N vacancy plus F close to the interface between Si3N4 and a polar face of GaN, 5.1 Å into the amorphous Si3N4 from interface 1, the Ga face, (0001), of GaN against Si3N4 by HISS (remark: one site in one model; shallow levels aren't counted; includes a wider rearrangement of the stack) => energetically favoured charge state with E_F at the top of the GaN valence band 2 e, lowest-energy charge state with the Fermi level at the GaN CBM 0.00 e
gallium vacancy near the interface of HfO2 with the (0001) surface of GaN, 6.1 Å into the GaN from interface 1, the Ga face, (0001), of GaN against HfO2, at a site bonded to 4 N by HSE06 (remark: one site in one model; shallow levels aren't counted; the defect moves or rebonds away from this site) => energetically favoured charge state with E_F at the top of the GaN valence band 4 e, lowest-energy charge state with the Fermi level at the GaN CBM -3 e
SiO2/GaN(1-100) interface with a nearby oxygen vacancy, 3.9 Å into the amorphous SiO2 from interface 1, at a site bonded to 2 Si by HSE06 (remark: one site in one model; shallow levels aren't counted) => energetically favoured charge state with E_F at the top of the GaN valence band 2 e, lowest-energy charge state with the Fermi level at the GaN CBM 0.00 e